r2SCAN meta-GGA run on anatase-phase TiO₂ (space group I41/amd) with 3.12% of the Ti atoms replaced by Ta (9.1×10²⁰ cm⁻³), periodic doping, neutral charge state, lattice vectors held at pristine r2SCAN values, -42m symmetry at the dopant (remark: not checked against measurements) finished: mean bond distance between the tantalum atom and its first neighbours = 1.970 Å, d_min(Ta–NN) = 1.950 Å, maximum nearest-neighbor (NN) distance d_max of Ta = 2.011 Å, magnitude of the Ta off-centring from the lattice site = 0.00 Å, average first-nearest-neighbor (1NN) distance at the host site prior to substitution = 1.951 Å